Simulation summary

rhombohedral K2LiAlF6 by DFT (r2SCAN) => m_n* parallel to the (001) plane 0.57 m0, m_e*[001] 0.58 m0
CaHfGeO5 (space group C2/c) by DFT (r2SCAN) => density 5.81 g/cm^3
Pt3Ga2S2 (space group R-3m) by DFT (r2SCAN) => reflectance at a wavelength of 450 nm 36 %, reflectance at a wavelength of 550 nm 47 %, reflectance at a wavelength of 633 nm 51 %, reflectance at a wavelength of 650 nm 52 %
Sr2MgPt4Al3 (space group P-4m2) by DFT (r2SCAN) => Fermi-level DOS projected onto Sr 4d orbitals (per eV per Sr atom) 0.35, Fermi-level DOS projected onto Pt 5d orbitals (per eV per Pt atom) 0.24, Fermi-level DOS projected onto Al 3p orbitals (per eV per Al atom) 0.47
NaAg2Cl5 (space group Cmcm) by r2SCAN+rVV10 => ⟨V_Bader⟩(Na) 9.6 Å3, ⟨V_Bader⟩(Ag) 16.9 Å3, ⟨V_Bader⟩(Cl) 29.4 Å3
Ag2Sn3Te4 (space group C2/m) by DFT (r2SCAN) => r2SCAN band gap without spin-orbit coupling 0.26 eV
BaSr2MnS4 (space group Cmcm) by r2SCAN+rVV10 => electric field gradient V_zz at Ba 2.60 ×10²¹ V/m², EFG asymmetry parameter η at the Ba site 0.52, magnitude of C_Q(Ba) 14.8 MHz, highest NQR transition frequency for Ba 7.75 MHz, electric field gradient V_zz at Sr 2.36 ×10²¹ V/m², EFG asymmetry parameter η at the Sr site 0.18
FrCrP2S7 (space group C2) by r2SCAN+rVV10 => V/N 25.4 Å3/atom
rock-salt LaTe (space group Fm-3m) by r2SCAN+rVV10 => ⟨V_Bader⟩(La) 24.8 Å3, ⟨V_Bader⟩(Te) 42.6 Å3
Ba5Mg4Au4 (space group I4/m) by DFT (r2SCAN) => average QTAIM charge of Ba 1.00 e, average QTAIM charge of Mg 1.09 e, average QTAIM charge of Au -2.34 e
CoNiIrGa (space group F-43m) by DFT (r2SCAN) => absolute local spin moment on Co including SOC 1.73 μ_B, absolute local spin moment on Ni including SOC 0.89 μ_B, absolute local spin moment on Ir including SOC 0.26 μ_B, total m_s (with SOC) 2.63 μB per formula unit
CaPuI6 (space group R-3) by r2SCAN+rVV10 => absolute local spin moment on Pu including SOC 4.14 μ_B, total m_s (with SOC) 3.94 μB per formula unit
Y2MgZn3Ga4 (space group P-4m2) by DFT (r2SCAN) => ⟨V_Bader⟩(Y) 17.1 Å3, ⟨V_Bader⟩(Mg) 6.2 Å3, ⟨V_Bader⟩(Zn) 18.5 Å3, ⟨V_Bader⟩(Ga) 22.7 Å3
Ag2F3 (space group R-3c) by DFT (r2SCAN) => Fermi-level DOS projected onto Ag 4d orbitals (per eV per Ag atom) 0.99, Fermi-level DOS projected onto F 2p orbitals (per eV per F atom) 0.34
Hf2ZrIn (space group I4/mmm) by DFT (r2SCAN) => V/N 22.0 Å3/atom
CaMnGe3 (space group P6_3/mmc) by DFT (r2SCAN) => λ_dip (reflectance) 420 nm, reflectivity at the bottom of the spectral dip 51 %